{"compound": "orthorhombic Ca2PtAu", "space_group": "Amm2", "method": "rSCAN", "ΔEf [eV/atom]": -0.92}
{"compound": "Ru5Pt", "space_group": "P-62m", "method": "r2SCAN+SOC", "ΔEf [eV/atom]": 0.00}
{"compound": "Ga2AlN2As", "space_group": "P3m1", "method": "MS-PBEl", "remark": "doubtful: the cell isn't fully relaxed", "ΔEf [eV/atom]": -0.32}
{"compound": "cubic TaCo2In", "space_group": "Fm-3m", "method": "DFT-LDA", "remark": "doubtful", "ΔEf [eV/atom]": -0.17}
{"compound": "trigonal Sn3STe5", "space_group": "P3m1", "method": "rVV10", "ΔEf [eV/atom]": -0.14}
{"compound": "tetragonal CoCu8", "space_group": "I4/mmm", "method": "r2SCAN+rVV10", "ΔEf [eV/atom]": 0.06}
{"compound": "rhombohedral CaScSe2", "space_group": "R-3m", "method": "DFT (PBEsol)", "ΔEf [eV/atom]": -1.84}
{"compound": "tetragonal TiSi3O8", "space_group": "P-4", "method": "HSE06 hybrid DFT", "ΔEf [eV/atom]": -2.97}